Task: estimate the r²SCAN+U+rVV10 result for AgMn5I12 (C2/m, No. 12).
Answer: magnetisation 0.46 T and spin polarisation at Fermi level 99 %